According to r²SCAN, for the best-conducting or the mean polarisation, orthorhombic PtSi [Pnma, No. 62] has an energy of the lowest-lying plasmon mode for the most conducting or the mean polarization of 20.63 eV.
According to r²SCAN+rVV10, for the best-conducting or the mean polarisation, Nb₂PdAl₃ [P6₃/mmc, No. 194] has an energy of the lowest-lying plasmon mode for the most conducting or the mean polarization of 19.58 eV.
At the r²SCAN+rVV10, for the best-conducting or the mean polarisation level, KNa₂Li₂Bi₄ [P4/mmm, No. 123] shows an energy of the lowest-lying plasmon mode for the most conducting or the mean polarization of 10.69 eV.
According to PBE, for the best-conducting or the mean polarisation, Zr₃Ru₂Pd [P3̄m1, No. 164] (wavelength: 633, thickness: 10) has an energy of the lowest-lying plasmon mode for the most conducting or the mean polarization of 11.80 eV.
According to r²SCAN+rVV10, for the best-conducting or the mean polarisation, Mg2PdIn2 [P4/mmm] has an energy of the lowest-lying plasmon mode for the most conducting or the mean polarization of 11.83 eV.
According to r²SCAN+rVV10, for the best-conducting or the mean polarisation, Ba₄PdHg₃ [Im3̄m, No. 229] has an energy of the lowest-lying plasmon mode for the most conducting or the mean polarization of 3.94 eV.
At the r²SCAN, for the best-conducting or the mean polarisation level, Ca5Au3 [I4/mcm] (remark: above a zero of ε1 at 3.67 eV that is too damped to count) shows an energy of the lowest-lying plasmon mode for the most conducting or the mean polarization of 10.71 eV.
According to r²SCAN, for the best-conducting or the mean polarisation, Sr₂CaPd₂ [R3̄, No. 148] has an energy of the lowest-lying plasmon mode for the most conducting or the mean polarization of 6.41 eV.
At the r²SCAN, for the best-conducting or the mean polarisation level, AuGa₈ [R3̄m, No. 166] shows an energy of the lowest-lying plasmon mode for the most conducting or the mean polarization of 14.34 eV.
At the PBEsol, for the best-conducting or the mean polarisation level, Ca2N [R-3m] (wavelength: 1550, thickness: 10) shows an energy of the lowest-lying plasmon mode for the most conducting or the mean polarization of 1.28 eV and a photon energy at which the interband ε2 reaches 1 for the best-conducting or the mean polarization of 1.58 eV.
According to r²SCAN+rVV10, for the best-conducting or the mean polarisation, Nb2PTe2 [R-3m] (wavelength: 633, thickness: 10) has an energy of the lowest-lying plasmon mode for the most conducting or the mean polarization of 19.58 eV.
According to r²SCAN+rVV10, for the best-conducting or the mean polarisation, BaNiP [P63/mmc] has an energy of the lowest-lying plasmon mode for the most conducting or the mean polarization of 11.57 eV.
At the r²SCAN, for the best-conducting or the mean polarisation level, Cu₃MgS₈ [C2/m, No. 12] shows an energy of the lowest-lying plasmon mode for the most conducting or the mean polarization of 1.85 eV.
According to r²SCAN, for the best-conducting or the mean polarisation, LiMgCd₂ [I4/mmm, No. 139] has an energy of the lowest-lying plasmon mode for the most conducting or the mean polarization of 8.84 eV.
At the r²SCAN, for the best-conducting or the mean polarisation level, LuOs₂Ge₂ [I4/mmm, No. 139] (remark: above a zero of ε1 at 2.13 eV that is too damped to count) shows an energy of the lowest-lying plasmon mode for the most conducting or the mean polarization of 20.36 eV.
According to r²SCAN, for the best-conducting or the mean polarisation, BaBiTe₃ [P4/nmm, No. 129] has an energy of the lowest-lying plasmon mode for the most conducting or the mean polarization of 13.15 eV.
At the r²SCAN+rVV10, for the best-conducting or the mean polarisation level, PdPtBi₄ [P4/mmm, No. 123] shows an energy of the lowest-lying plasmon mode for the most conducting or the mean polarization of 14.40 eV.
According to r²SCAN, for the best-conducting or the mean polarisation, L12 LuGa₃ has an energy of the lowest-lying plasmon mode for the most conducting or the mean polarization of 14.59 eV.
According to r²SCAN, for the best-conducting or the mean polarisation, Mg8SiTe [P4mm] has an energy of the lowest-lying plasmon mode for the most conducting or the mean polarization of 13.20 eV.
At the r²SCAN, for the best-conducting or the mean polarisation level, YAu₈ [I4/mmm, No. 139] shows an energy of the lowest-lying plasmon mode for the most conducting or the mean polarization of 10.83 eV.
According to r²SCAN, for the best-conducting or the mean polarisation, Zr₂PTe₂ [R3̄m, No. 166] (remark: above a zero of ε1 at 1.35 eV that is too damped to count) has an energy of the lowest-lying plasmon mode for the most conducting or the mean polarization of 7.65 eV.
At the r²SCAN, for the best-conducting or the mean polarisation level, Ca₂Tl₅Sb [P4/mmm, No. 123] shows an energy of the lowest-lying plasmon mode for the most conducting or the mean polarization of 10.81 eV.
According to PBEsol, for the best-conducting or the mean polarisation, CaPtGe [Pnma, No. 62] (wavelength: 633, thickness: 10) has an energy of the lowest-lying plasmon mode for the most conducting or the mean polarization of 14.03 eV.
According to PBEsol, for the best-conducting or the mean polarisation, RhIrO4 [P21/c] (wavelength: 633, thickness: 200) (remark: above a zero of ε1 at 1.31 eV that is too damped to count) has an energy of the lowest-lying plasmon mode for the most conducting or the mean polarization of 9.40 eV.